Calculated properties

We ran PBEsol on Ni$_4$P$_4$SrZr (C2/m, no. 12) and found that its cell volume per atom is 14 Å^3/atom.
We ran LDA on Pb2ZnCl6 (I4/mmm) and found that its cell volume per atom is 22 Å^3/atom.
We ran r2SCAN on zinc-blende Si$_{0.5}$Ge$_{0.5}$ (F$\bar{4}$3m, no. 216) and found that its cell volume per atom is 21 Å^3/atom.
We ran rev-vdW-DF2 on BiGaGe$_2$S$_5$ (P3m1, no. 156) (under 3 GPa) and found that its cell volume per atom is 20 Å^3/atom.